[r2SCAN] Rb6OSeF2 (space group R-3): shear modulus = 6 GPa, Young's modulus = 15 GPa